DFT results

[r2SCAN] CaY2GaO (space group #123): imaginary part of the interband dielectric function at 3 eV = 9.4, imaginary part of the interband dielectric function at 5 eV = 7.2
[r2SCAN+rVV10] Cs3Pb2Cl9 (space group #164): imaginary part of the interband dielectric function at 3 eV = 0.60, imaginary part of the interband dielectric function at 5 eV = 0.73
[r2SCAN] Mg2RhCu3 (space group R-3m): imaginary part of the interband dielectric function at 0.5 eV = 54, imaginary part of the interband dielectric function at 0.75 eV = 36, imaginary part of the interband dielectric function at 1 eV = 27, imaginary part of the interband dielectric function at 1.25 eV = 37, imaginary part of the interband dielectric function at 1.5 eV = 33, imaginary part of the interband dielectric function at 2 eV = 23
[r2SCAN] YPt2Al2 (space group P4/nmm): imaginary part of the interband dielectric function at 3 eV = 7.5, imaginary part of the interband dielectric function at 5 eV = 8.1
[r2SCAN] TaSi2 (space group #139): imaginary part of the interband dielectric function at 3 eV = 17, imaginary part of the interband dielectric function at 5 eV = 22
[r2SCAN] TaNiSi (space group #11): imaginary part of the interband dielectric function at 3 eV = 18, imaginary part of the interband dielectric function at 5 eV = 11
[r2SCAN] Y3Mg3RhCuGa (space group #174): imaginary part of the interband dielectric function at 3 eV = 8.4, imaginary part of the interband dielectric function at 5 eV = 6.2
[r2SCAN] Ag5Al2 (space group #71): imaginary part of the interband dielectric function at 3 eV = 5.6, imaginary part of the interband dielectric function at 5 eV = 3.6
[r2SCAN] SrLaAgIn (space group #216): imaginary part of the interband dielectric function at 3 eV = 4.9, imaginary part of the interband dielectric function at 5 eV = 5.8
[r2SCAN] Ba3In2Ge2 (space group #71): imaginary part of the interband dielectric function at 3 eV = 12, imaginary part of the interband dielectric function at 5 eV = 5.1
[r2SCAN] Ba2Pd3Ga (space group #63): imaginary part of the interband dielectric function at 3 eV = 11, imaginary part of the interband dielectric function at 5 eV = 5.5
[r2SCAN] YAu3 (space group #223): imaginary part of the interband dielectric function at 0.5 eV = 57, imaginary part of the interband dielectric function at 0.75 eV = 71, imaginary part of the interband dielectric function at 1 eV = 44, imaginary part of the interband dielectric function at 1.25 eV = 23, imaginary part of the interband dielectric function at 1.5 eV = 21, imaginary part of the interband dielectric function at 2 eV = 22
[r2SCAN] VGa3 (space group #139): imaginary part of the interband dielectric function at 3 eV = 24, imaginary part of the interband dielectric function at 5 eV = 20
[r2SCAN] Ca6IrPt (space group #163): imaginary part of the interband dielectric function at 0.5 eV = 62, imaginary part of the interband dielectric function at 0.75 eV = 35, imaginary part of the interband dielectric function at 1 eV = 32, imaginary part of the interband dielectric function at 1.25 eV = 23, imaginary part of the interband dielectric function at 1.5 eV = 15, imaginary part of the interband dielectric function at 2 eV = 7.9
[r2SCAN] Ag2CuSbS4 (space group I-42m): imaginary part of the interband dielectric function at 3 eV = 5.1, imaginary part of the interband dielectric function at 5 eV = 5.6
[r2SCAN+U] Ba2FePtO6 (space group #225): imaginary part of the interband dielectric function at 0.5 eV = 1.9, imaginary part of the interband dielectric function at 0.75 eV = 0.57, imaginary part of the interband dielectric function at 1 eV = 0.43, imaginary part of the interband dielectric function at 1.25 eV = 0.96, imaginary part of the interband dielectric function at 1.5 eV = 2.2, imaginary part of the interband dielectric function at 2 eV = 3.7